Simulation summary

formula & symmetry & system & method & remark & result \\
\hline
(Ca, Hf)-codoped w-AlN with Ca on 4.17% and Hf on 4.17% of cation sites & - & stress-free, Al$_{44}$Ca$_2$Hf$_2$N$_{48}$ SQS supercell, one configuration & r2SCAN+rVV10 & not checked against measurements & unit-cell edge length a 3.154 angstrom; lattice parameter c 5.006 angstrom \\
MoSi2 & I4/mmm & C11b structure, under a constant hydrostatic tension of 2 GPa, in tension along [100], other stresses relaxed, stress and strain counted from the hydrostatic state & r2SCAN & - & true axial stress σ$_t$ under 1% tensile strain 3.68 GPa; true axial stress σ$_t$ under 2.5% tensile strain 8.89 GPa; true axial stress σ$_t$ under 5% tensile strain 16.8 GPa; true axial stress σ$_t$ under 7.5% tensile strain 23.6 GPa; true axial stress σ$_t$ under 10% tensile strain 29.5 GPa; true axial stress σ$_t$ under 12.5% tensile strain 34.4 GPa \\
H_i defect in amorphous In-Ga-Zn oxide, cation ratio In:Ga:Zn = 4:2:3 & - & charge +1, hydroxyl O bonded to Zn at 2.14 Å and In at 2.16 and 2.34 Å, next O at 2.02 Å from H & r2SCAN & a learned potential made the glass; this method's wavenumbers just missed their lab check & calculated harmonic O-H stretch frequency 3620 cm-1; oxygen–hydrogen bond length 0.972 angstrom; Bader atomic charge of H 0.60 e \\
NH$_3$(ads) → NH$_2$(ads) + H(ads) on Mo(110) at an O precoverage of 10.7 nm⁻² & - & supercell area of 1.12 nm² & rev-vdW-DF2 & this method missed its lab check on clean surfaces' barriers; the layer has a lower arrangement that the search missed; the barrier may be too high, as the path starts above the reactants' lowest state; any barrier to entering the layer is left out & transition-state energy referenced to the vapor-phase reactant -0.18 eV \\
splitting of molecularly adsorbed O$_2$ into 2 O adatoms on Al/Rh-terminated RhAl(110) & - & - & optB88-vdW//rev-vdW-DF2 & the same calculation in rev-vdW-DF2 missed its lab check; it probably has a faster way to split & activation barrier relative to the adsorbed reactant 0.00 eV; transition-state energy referenced to the vapor-phase reactant -1.65 eV \\
amorphous oxide with a metal composition of In:Ga:Zn = 5:1:6 & - & Zn atom (with a share of the trapped electrons; neighbours O at 1.97, 2.01 and 2.03 Å; nearest metal In at 2.56 Å; 4.76 Å from the defect) at interstitial H (charge -1; as a hydroxyl; nearest metals In at 2.2 Å, Zn at 2.4 Å, Zn at 2.5 Å, In at 2.5 Å and In at 2.9 Å) & r2SCAN & not checked against measurements; a learned potential made the glass; metals trap two of the electrons, and in HSE06 such forms are almost never as stable as charge +1; includes a lasting rearrangement of the glass; without the cell's charged background, about 0.2 eV higher per unit of positive charge; with the core hole its sign may differ & initial-state Zn 1s core-level binding energy shift relative to the Zn average in the defect-free film 0.71 eV; defect-induced initial-state shift in the Zn 1s binding energy of the same atom 0.18 eV \\
bare Ru(0001) slab & - & C atom (in C4H12N2Si; bonded to 3 H and N; one of 4 alike) of reacted SiH2(NMe2)2 (split into C4H13N2Si (on Ru) and H (on Ru)), adsorbate coverage of 0.99 per nm² & PBEsol ΔSCF on r2SCAN+rVV10 geometries & not checked against measurements; other products may be lower; the hole is probably overscreened in this small cell; a charge-transfer final state, so the main line may lie higher & core-level C 1s binding-energy shift (relative to C bonded to 3 H and N in gaseous SiH2(NMe2)2, after adding the adsorbate-free surface's work function) -0.44 eV \\
c-In$_2$O$_3$ & - & Ag replacing In ($\mathrm{Ag_{In}}$), In site with C2 symmetry, neutral charge state & r2SCAN + T-matrix and Boltzmann transport & this method missed its lab check; the change in the bonds probably reaches beyond the atoms calculated & phononic thermal conductivity at 300 K with 1 × 10¹⁷ defects per cubic centimeter 13.4 W/mK; phonon thermal conductivity at 300 K and a defect density of 1 × 10¹⁸ cm⁻³ 13.4 W/mK; lattice thermal conductivity (LTC) with 1 × 10^19 defects/cm^3 at T = 300 K 13.4 W/mK; 300 K lattice thermal conductivity at a defect density of 1E20 cm-3 12.7 W/mK; lattice thermal conductivity κ$_L$ (300 K, 1e21 defects/cm³) 9.65 W/mK \\
gas-phase reaction Pt(CO)3(CNMe) → Pt(CO)2(CNMe) + CO & - & CNMe: methyl isocyanide & a collision-limit estimate on ωB97M-V//PBE0-D3(BJ) & not checked against measurements; at the collision or kT/h limit & log10 of an upper bound on the high-pressure rate constant in s⁻¹ at 200 °C 13.0; log10 of an upper bound on the high-pressure rate constant in s⁻¹ at 300 °C 13.1; log10 of an upper bound on the high-pressure rate constant in s⁻¹ at 400 °C 13.1 \\
the aqueous conversion of [TiCl(OH)3(H2O)2] (distorted octahedral, singlet) to [TiCl(OH)3] (tetrahedral, singlet) & - & balanced by liquid water & LC-ωPBE-D3(BJ)/SMD//B3LYP-D4 with no outer waters & not checked against measurements & change in standard Gibbs free energy at 25 °C -8.2 kJ mol⁻¹ \\
gaseous GaBrI & - & name: bromoiodogallium & B2GP-PLYP-D3(BJ)//ωB97X-D3(BJ) & not checked against measurements & ionization energy without geometry relaxation 8.43 eV; IE_ad 7.53 eV; adiabatic electron affinity E$_{ea}$ 3.08 eV \\
wurtzite BeO & P6$_3$mc & Li replacing Be ($\mathrm{Li_{Be}}$) & DD-RSH-CAM & a lower state may be missing; the host's gap may be too wide; this method missed its lab check & charge-state transition level (+1/0) referenced to the VBM 1.71 eV; charge-state transition level (+1/0) under the CBM 9.96 eV; charge-state transition level (0/-1) referenced to the VBM 2.35 eV; charge-state transition level (0/-1) under the CBM 9.32 eV \\
YRhGa & Pnma & r2SCAN structure, axes b < a < c & HSE06 & - & v$_F$ (Fermi-surface average) 5.26 ×10⁵ m/s \\
gaseous Ge(dmamp)2 & - & name: bis(1-dimethylamino-2-methyl-2-propoxo)germanium & binary-encounter-Bethe (BEB) theory on Hartree-Fock orbitals with an ωB97M-V threshold & not checked against measurements & total EI cross section (50 eV) 38.6 Å²; total EI cross section (70 eV) 41.5 Å²; total EI cross section (100 eV) 40.8 Å²; total EI cross section (200 eV) 32.7 Å²; total EI cross section (500 eV) 19.3 Å²; total EI cross section (1000 eV) 11.7 Å² \\
an isolated pair of neutral K and Ca atoms & - & lowest electronic state found, spin-unrestricted & scalar-relativistic r2SCAN & - & net number of unpaired electrons at 0.6 Å 3; net number of unpaired electrons at 0.7 Å 3; net number of unpaired electrons at 0.8 Å 5; net number of unpaired electrons at 0.9 Å 5; net number of unpaired electrons at 1 Å 3; net number of unpaired electrons at 1.1 Å 3 \\
freestanding Hf$_{0.5}$Zr$_{0.5}$O$_2$ membrane with (210) faces and 12 cation layers, derived from the antipolar orthorhombic Pbca polymorph & - & indices in the a, b, c = 10.0, 5.2, 5.1 Å setting, Hf/Zr alternating plane by plane, adsorbate-free & one-shot HSE06 on r2SCAN+rVV10 orbitals and geometries & this method missed its lab check; the k-mesh can miss a band edge & bulk-referenced IP of the surface with the higher vacuum energy 7.17 eV; ionisation potential from the bulk valence band maximum at the lower-vacuum-level face 6.99 eV \\
amorphous SiO2 with 4.1 OH per nm² & - & reaction C6H4N3* + H* → benzotriazole at a full inhibitor layer of benzotriazole (bound by benzotriazole + OH* → C6H4N3* + H2O; 2.1 per nm²), 1.45 nm² cell & transition-state theory on r2SCAN+rVV10 & this method missed its lab check on layers' densities and losses; one patch of a glass that a learned potential made; the saddle covers only part of the step; the slab has a lower form & log10 of the net rate per site in s⁻¹ at 150 °C, ignoring competing reactions -13.6; log10 of the net rate per site in s⁻¹ at 250 °C, ignoring competing reactions -7.5; log10 of the net rate per site in s⁻¹ at 350 °C, ignoring competing reactions -3.4; log10 of the net rate per site in s⁻¹ at 450 °C, ignoring competing reactions -0.5 \\
amorphous InGaZnO4 (cooled at 3 K/ps) & - & O atom (bonded to 2 Ga and 1 Zn; 3.10 Å from the defect) at interstitial H (charge +1; as a hydroxyl; nearest metals Ga at 2.3 Å, Zn at 2.4 Å, Zn at 2.5 Å, Ga at 2.6 Å and Zn at 3.2 Å) & r2SCAN & not checked against measurements; a learned potential made the glass; without the cell's charged background, about 0.2 eV higher per unit of positive charge; with the core hole its sign may differ & initial-state O 1s core-level binding energy shift relative to the O average in the defect-free film 0.66 eV; defect-induced initial-state shift in the O 1s binding energy of the same atom 0.17 eV \\
non-crystalline Al$_2$O$_3$ with 7.2 surface OH groups per square nanometer & - & reaction [C6H5N]H* + Mo(NMe2)4 → [C6H5N]Mo(NMe2)3* + HNMe2 (Mo(NMe2)4 = tetrakis(dimethylamido)molybdenum) at a full inhibitor layer of aniline (bound by aniline + OH* → C6H6N* + H2O; 4.5 per nm²), surface cell area 1.11 nm² & optB88-vdW//r2SCAN+rVV10 & not checked against measurements; from a constrained structure, not a true saddle; one patch of a glass that a learned potential made; the slab has a lower form & transition-state energy relative to the separated reactants 5.25 eV; activation energy from the adsorbed state 6.12 eV \\
gas-phase reaction SiH3OCH(CH2N(CH3)2)(CH3) → SiHOCH(CH2N(CH3)2)(CH3) + H2 & - & - & rev-vdW-DF2//PBE0-D3(BJ) & the same calculation in ωB97M-V missed its lab check on main-group barriers & ΔH‡(298 K), single step 223.1 kJ mol⁻¹ \\
SrTiO$_3$-based perovskite alloy with 4 La on the Sr sublattice and 4 Sc on the Ti sublattice per 8 formula units & - & P1, one SQS, σ$_{ij}$ = 0, pseudocubic frame with a ≤ b ≤ c & PBEsol & not checked against measurements; the cell is polar, so this may be a frozen ferroelectric's response; omits the quantum motion that keeps real SrTiO3 non-polar; includes local shifts around the defects & polarization estimated from nominal ionic charges 11.6 μC cm⁻² \\
layer of Cl adatoms on C54-TiSi$_2$(131) with Si/Ti termination (lattice constants a < b < c) & - & supercell area of 1.11 nm² & harmonic free energies on optB88-vdW//rev-vdW-DF2 & not checked against measurements; rough, and ignores reactions & coverage in equilibrium with 10 Pa of Cl$_2$ at 400 °C 9.0 per nm² \\
amorphous MoO3 with 4.1 OH per nm² (a model of molybdenum's native oxide) & - & reaction O-H* + Ru(C6H6)(chd) → O-Ru(chd)(C6H6·H)* (Ru(C6H6)(chd) = (benzene)(1,3-cyclohexadiene)ruthenium), 1.46 nm² cell & optB88-vdW//r2SCAN+rVV10 & r2SCAN+rVV10 missed its lab check on barriers; a lower path may exist; from a constrained structure, not a true saddle; its electronic state is in doubt; one patch of a glass that a learned potential made & activation energy from the adsorbed state 2.31 eV; transition-state energy relative to the separated reactants 0.39 eV \\
gaseous SeI3 & - & name: selenium triiodide & ωB97X-D3(BJ) & - & Se partial atomic charge (Hirshfeld) 0.14 e; lowest I Hirshfeld atomic charge -0.09 e; maximum I partial atomic charge (Hirshfeld) 0.04 e; Hirshfeld spin on Se 0.26; least positive Hirshfeld spin population of any iodine atom 0.04; max. Hirshfeld spin on any one I atom 0.35 \\